## orthorhombic TaNb2V3Mn6 (Cmmm, No. 65)
DFT (r2SCAN) results
mean Ta–neighbor distance (14 nearest neighbors): 2.757 Å